Q: What does rev-vdW-DF2 give for the band of the Ge-H stretch of GeH bonded to three Si (one mode per cell) at the reacting site after the step H* + H* → H2(g) (with one atom from each of two neighbouring top atoms that aren't dimerised (SiH-H and GeH-H); each site atom also has an outer H) on H-covered Si(001)-2×1 (2.4 nm² cell) (remark: not checked against measurements; the product may have lower forms)?
A: The IR intensity per cell with the field normal to the surface is 24 km/mol.

Task: estimate the PBE0-D3(BJ) result for the gas-phase reaction MoCl5(SH) → MoCl5 + SH.
Answer: interatomic distance from molybdenum to the sulfur atom of the leaving ligand in the reactant 2.350 angstrom, cumulative Wiberg-Mayer bond order of the leaving ligand to the remaining fragment 1.14, relaxed force constant of the dissociating bond 188 N/m, net charge on the dissociating ligand in the undissociated reactant from Bader analysis -0.15 e and De to unrelaxed fragments 174 kJ/mol